DFT results

* O2(ads) on Ir(111) at a preadsorbed hfac coverage of 1.9 nm⁻², 1.61 nm² cell, hfac: hexafluoroacetylacetonate: rev-vdW-DF2 shortest O-Ir distance (adsorbate O, surface Ir) 1.98 angstrom, oxygen–oxygen bond length in the adsorbate 1.46 angstrom